DFT results

Crystal  Space group  Case  Theory  Result
monoclinic ordered MgTaI0.5Br3.5  Cm, #8  -  BEEF-vdW  density of states within about 0.4 eV of the Fermi level 0.399 states/eV per atom
monoclinic Ga2InNSb2  Cm, #8  -  vdW-DF3-opt2  density of states within about 0.4 eV of the Fermi level 0.100 states/eV per atom
C16 Zr2Ni  I4/mcm, #140  -  BLYP  density of states within about 0.4 eV of the Fermi level 1.144 states/eV per atom
rhombohedral Pb4GeCSn2  R3m, #160  -  DFT-r2SCAN  density of states within about 0.4 eV of the Fermi level 0.312 states/eV per atom; highest zone-centre vibration of the computed cell 601.6 cm⁻¹
monoclinic La3Y2LuSb3As3  Cm, #8  -  DFT-r2SCAN  density of states within about 0.4 eV of the Fermi level 0.119 states/eV per atom
tetragonal W4Nb7Mo  I4/mmm, #139  constrained to the Ta4Nb7Mo lattice  DFT-HSE06  density of states within about 0.4 eV of the Fermi level 0.764 states/eV per atom
monoclinic TaPd2  C2/m, #12  -  DFT-PBEsol  density of states within about 0.4 eV of the Fermi level 0.588 states/eV per atom
tetragonal InNiCu2Sn8  I4/mmm, #139  -  DFT-PBEsol  density of states within about 0.4 eV of the Fermi level 0.473 states/eV per atom
VW2N3  P-62c  -  DFT (LDA)  density of states within about 0.4 eV of the Fermi level 0.494 states/eV per atom
Mn2ReFeB4  Pm  -  BEEF-vdW  density of states within about 0.4 eV of the Fermi level 0.558 states/eV per atom; spin polarisation near the Fermi level -17.79 %; largest spin moment on one atom 2.164 μB; energy of mixing from Mn3FeB4 and Re3FeB4 in the Pm structure -7.354 meV/atom
monoclinic Fe6Ir2RhAu3  C2/m, #12  -  vdW-DF-cx  density of states within about 0.4 eV of the Fermi level 0.871 states/eV per atom; spin polarisation near the Fermi level -35.17 %; largest spin moment on one atom 2.932 μB
monoclinic Ta5Ti3C4  Cm, #8  -  DFT-r2SCAN  density of states within about 0.4 eV of the Fermi level 0.589 states/eV per atom; highest zone-centre vibration of the computed cell 710.4 cm⁻¹